{"compound": "Ta3Nb4N7", "space_group": "I4mm", "method": "WC", "remark": "doubtful: it includes the strain energy of another functional's geometry", "ΔE relative to the I4/mmm ordered structure (57% unlike pairs) [meV/atom]": 5.069}